| compound | system | method | remark | harmonic wave number of the lowest-energy mode in the band [1/cm] | harmonic wavenumber of the highest mode in the band [1/cm] |
|---|---|---|---|---|---|
| α-cristobalite SiO2(101) with 4.9 single silanols per nm² | band of the bend of OH bonded to Si (mixed with the Si-O stretch of OH bonded to Si; motion of the slab's own bonds; 3 modes per cell) at the reacting site after the step Ga-O-H* + HfCl4 → Ga-O-HfCl3* + HCl (earlier: GaMe3 binds at O-H and loses Me as CH4, then H2O replaces the grafted group's Me with OH, releasing CH4 (twice)), 1.6 nm² cell | r2SCAN+rVV10 | such values missed their lab check in r2SCAN+rVV10; the product may have lower forms | 861 | 900 |